Computed values

- monoclinic ZrO₂ [P2₁/c, no. 14], Cl dopant on an O site complexed with a Sr dopant on a Zr site, q = +3, 3-coordinate O site, point group C1: PBEsol at r2SCAN's lattice mean distance from Cl to 2 O neighbours (for the defect's Cl, 72-site cell, one k-point) 1.731 Å